{"formula": "amorphous InGaZnO₄ with one O atom replaced by Cl", "case": "at an O site originally bonded to Ga at 1.83 Å, Zn at 1.93 Å, Zn at 1.96 Å", "xc": "HSE06 (relaxed in HSE06)", "remark": "a learned potential made the glass; not checked against measurements; one site in one model; one of its charges may have a lower form; includes a lasting rearrangement of the glass", "transition level below conduction band (+1/-1) [eV]": -1.49}
{"formula": "fluorine-on-oxygen substitutional defect in amorphous indium-gallium-zinc oxide (In:Ga:Zn molar ratio of 2:1:2)", "case": "at an O site originally bonded to Zn at 2.00 Å, Zn at 2.10 Å, In at 2.15 Å, In at 2.18 Å", "xc": "DFT (r2SCAN)", "remark": "a learned potential made the glass; not checked against measurements; one site in one model; in a larger cell the conduction band may take its electrons; includes a lasting rearrangement of the glass", "transition level below conduction band (+1/-1) [eV]": -1.66}
{"formula": "interstitial H in amorphous In-Si-Zn oxide (In:Si:Zn = 3:1:2)", "case": "145-atom sample no. 6", "xc": "hybrid DFT (HSE06)", "remark": "a learned potential made the glass; not checked against measurements; the RPA puts such levels lower in energy", "transition level below conduction band (+1/-1, between each charge's most stable site, counting only the hydride at -1) [eV]": -0.69, "transition level below conduction band (+1/-1, between each charge's most stable site) [eV]": -0.30}
{"formula": "substitutional Cl on the O site in amorphous Ga-Zn-O (Ga:Zn = 5:1)", "case": "at an O site originally bonded to Ga at 1.85 Å, Ga at 1.85 Å, Ga at 1.89 Å", "xc": "DFT (r2SCAN)", "remark": "a learned potential made the glass; not checked against measurements; one site in one model; the ion has left its site, so it's more like an interstitial near a neutral vacancy; a lower form of another sort isn't counted", "transition level below conduction band (+1/-1) [eV]": 0.04}